Simulation summary

[MACE-MPA-0 (machine-learned potential)] Ba2NbO6P in P4/mmm (remark: doubtful: it relaxed to a cell whose proportions differ from the given one's by over 8%): elastic modulus C44 = 33.28 GPa